Simulation summary

Task: estimate the r2SCAN+U result for Cr$_5$O$_{14}$Sr$_5$ (R$\bar{3}$m).
Answer: mass density 5.07 g cm⁻³, decomposition energy (negative if stable) 19 meV per atom and electronic density of states at the Fermi level N(E$_F$) 0.39 per eV per atom

Task: estimate the r2SCAN meta-GGA result for InN$_3$Ti$_4$ (P6$_3$/mmc).
Answer: mass density 6.12 g cm⁻³, decomposition energy (negative if stable) -14 meV per atom, cohesive energy E$_c$ 6.03 eV per atom and electronic density of states at the Fermi level N(E$_F$) 0.23 per eV per atom

Task: estimate the r2SCAN meta-GGA result for Fe$_3$GaNi$_4$ (I4/mmm).
Answer: mass density 8.58 g cm⁻³, decomposition energy (negative if stable) 24 meV per atom, cohesive energy E$_c$ 4.59 eV per atom and electronic density of states at the Fermi level N(E$_F$) 0.50 per eV per atom

Q: What does r2SCAN+rVV10 give for CdInSbTe (Pmn2$_1$)?
A: The mass density is 5.71 g cm⁻³, the decomposition energy (negative if stable) is 15 meV per atom and the cohesive energy E$_c$ is 2.66 eV per atom.

Q: What does r2SCAN meta-GGA give for Ni$_5$Si$_3$ (P6$_3$/mcm)?
A: The mass density is 7.05 g cm⁻³, the decomposition energy (negative if stable) is 38 meV per atom, the cohesive energy E$_c$ is 5.14 eV per atom and the electronic density of states at the Fermi level N(E$_F$) is 0.38 per eV per atom.

Task: estimate the HSE06+D3 result for Hg$_5$SeTe$_4$ (R3m).
Answer: mass density 8.16 g cm⁻³ and decomposition energy (negative if stable) 10 meV per atom

Q: What does DFT (PBEsol) give for CaMn4Al8 (I4/mmm)?
A: The mass density is 4.13 g cm⁻³, the decomposition energy (negative if stable) is 25 meV per atom and the electronic density of states at the Fermi level N(E$_F$) is 0.48 per eV per atom.

Task: estimate the r2SCAN+rVV10 result for CaMg (Pm-3m).
Answer: mass density 1.73 g cm⁻³, decomposition energy (negative if stable) 17 meV per atom, cohesive energy E$_c$ 2.10 eV per atom and electronic density of states at the Fermi level N(E$_F$) 0.77 per eV per atom

Task: estimate the r2SCAN meta-GGA result for rock-salt LaO (Fm$\bar{3}$m).
Answer: mass density 7.54 g cm⁻³, decomposition energy (negative if stable) 13 meV per atom, cohesive energy E$_c$ 6.44 eV per atom and electronic density of states at the Fermi level N(E$_F$) 0.52 per eV per atom

Q: What does r2SCAN meta-GGA give for F$_2$Sr$_2$Te (I4/mmm)?
A: The mass density is 4.96 g cm⁻³, the decomposition energy (negative if stable) is 16 meV per atom and the cohesive energy E$_c$ is 4.87 eV per atom.

Q: What does r2SCAN meta-GGA give for Al$_2$BaSe$_2$Te$_2$ (Cccm)?
A: The mass density is 4.34 g cm⁻³, the decomposition energy (negative if stable) is 23 meV per atom and the cohesive energy E$_c$ is 3.97 eV per atom.

Task: estimate the r2SCAN meta-GGA result for BNi$_3$ (Pnma).
Answer: mass density 8.49 g cm⁻³, decomposition energy (negative if stable) -13 meV per atom, cohesive energy E$_c$ 5.25 eV per atom and electronic density of states at the Fermi level N(E$_F$) 0.65 per eV per atom
In experiments on it, the density is 8.17 g/cm³ (298 K).

Q: What does r2SCAN meta-GGA give for KPSr (Pnma)?
A: The mass density is 2.73 g cm⁻³, the decomposition energy (negative if stable) is -57 meV per atom and the cohesive energy E$_c$ is 2.93 eV per atom.

Task: estimate the r2SCAN meta-GGA result for AlCuMo$_2$O$_8$ (C2/c).
Answer: mass density 5.52 g cm⁻³, decomposition energy (negative if stable) 11 meV per atom and cohesive energy E$_c$ 5.59 eV per atom

Task: estimate the r2SCAN+rVV10 result for AgNbF6 (P42/mcm).
Answer: mass density 4.59 g cm⁻³, decomposition energy (negative if stable) -57 meV per atom and cohesive energy E$_c$ 4.78 eV per atom

Task: estimate the r2SCAN+rVV10 result for Ba$_6$Br$_2$ClN$_3$ (P$\bar{3}$m1).
Answer: mass density 5.19 g cm⁻³, decomposition energy (negative if stable) 0 meV per atom and cohesive energy E$_c$ 4.22 eV per atom

Q: What does r2SCAN+U give for Cs$_6$F$_{16}$Ni$_5$ (Cmce)?
A: The mass density is 4.80 g cm⁻³ and the decomposition energy (negative if stable) is 3 meV per atom.

Task: estimate the r2SCAN meta-GGA result for rock-salt SbY (Fm$\bar{3}$m).
Answer: mass density 5.85 g cm⁻³, cohesive energy E$_c$ 4.73 eV per atom and electronic density of states at the Fermi level N(E$_F$) 0.108 per eV per atom
Experimentally, it has a density of 5.97 g/cm³ (298 K) and a cohesive energy of 911 kJ/mol (heats of formation).

Task: estimate the r2SCAN meta-GGA result for Co$_3$GeSe$_5$ (P2/m).
Answer: mass density 7.13 g cm⁻³, decomposition energy (negative if stable) 26 meV per atom, cohesive energy E$_c$ 3.71 eV per atom and electronic density of states at the Fermi level N(E$_F$) 0.26 per eV per atom

Task: estimate the r2SCAN+U+rVV10 result for Ni$_7$O$_{24}$P$_6$Tl$_4$ (Cm).
Answer: mass density 6.05 g cm⁻³ and decomposition energy (negative if stable) -3 meV per atom

Task: estimate the r2SCAN meta-GGA result for Fe$_4$Ni (R$\bar{3}$m).
Answer: mass density 8.04 g cm⁻³, decomposition energy (negative if stable) 22 meV per atom, cohesive energy E$_c$ 4.70 eV per atom and electronic density of states at the Fermi level N(E$_F$) 0.60 per eV per atom

Q: What does r2SCAN+rVV10 give for CsLa$_2$LiS$_4$ (Cmcm)?
A: The mass density is 4.07 g cm⁻³, the decomposition energy (negative if stable) is -5 meV per atom and the cohesive energy E$_c$ is 5.08 eV per atom.

Q: What does r2SCAN meta-GGA give for CuMnTeO6 (Pc)?
A: The mass density is 6.11 g cm⁻³, the decomposition energy (negative if stable) is 4 meV per atom and the cohesive energy E$_c$ is 4.22 eV per atom.

Q: What does r2SCAN meta-GGA give for S$_3$SrTe (Pna2$_1$)?
A: The mass density is 3.76 g cm⁻³, the decomposition energy (negative if stable) is 13 meV per atom and the cohesive energy E$_c$ is 3.58 eV per atom.

Task: estimate the r2SCAN meta-GGA result for CCuNb$_2$S$_2$ (P3m1).
Answer: mass density 6.13 g cm⁻³, decomposition energy (negative if stable) 36 meV per atom, cohesive energy E$_c$ 5.90 eV per atom and electronic density of states at the Fermi level N(E$_F$) 0.25 per eV per atom

Q: What does r2SCAN meta-GGA give for Cd3Ga2Se6 (R3)?
A: The mass density is 5.16 g cm⁻³, the decomposition energy (negative if stable) is 46 meV per atom and the cohesive energy E$_c$ is 2.90 eV per atom.

Task: estimate the r2SCAN meta-GGA result for chalcopyrite AgGaSe$_2$.
Answer: mass density 5.60 g cm⁻³, decomposition energy (negative if stable) -40 meV per atom and cohesive energy E$_c$ 3.23 eV per atom
As measured, it has a density of 5.84 g/cm³ (chalcopyrite, X-ray) and a cohesive energy of 3.651 eV per atom (mass spectrometry).

Q: What does r2SCAN meta-GGA give for Hf2Mn3Ge (P63/mmc)?
A: The mass density is 10.23 g cm⁻³, the decomposition energy (negative if stable) is 50 meV per atom, the cohesive energy E$_c$ is 4.74 eV per atom and the electronic density of states at the Fermi level N(E$_F$) is 0.47 per eV per atom.

Q: What does r2SCAN meta-GGA give for Y2TeS (R3m)?
A: The mass density is 5.60 g cm⁻³, the decomposition energy (negative if stable) is 15 meV per atom, the cohesive energy E$_c$ is 5.30 eV per atom and the electronic density of states at the Fermi level N(E$_F$) is 0.09 per eV per atom.

Task: estimate the r2SCAN meta-GGA result for Na6TeO6 (R-3).
Answer: mass density 3.57 g cm⁻³, decomposition energy (negative if stable) -31 meV per atom and cohesive energy E$_c$ 3.63 eV per atom

Q: What does r2SCAN+rVV10 give for HISSr (P2$_1$/m)?
A: The mass density is 3.73 g cm⁻³, the decomposition energy (negative if stable) is 13 meV per atom and the cohesive energy E$_c$ is 3.61 eV per atom.

Task: estimate the r2SCAN meta-GGA result for Mn3Se2S4 (P3m1).
Answer: mass density 4.07 g cm⁻³, decomposition energy (negative if stable) 18 meV per atom, cohesive energy E$_c$ 3.69 eV per atom and electronic density of states at the Fermi level N(E$_F$) 0.08 per eV per atom